Simulation summary

compound, space group, method, result
intermetallic Y5MgAu6, Immm, r²SCAN, nearest-neighbour Y–Au distance 3.03 Å; nearest-neighbour Mg–Au distance 3.06 Å
intermetallic SrYIn2, P4/mmm, r²SCAN, bulk modulus B 43 GPa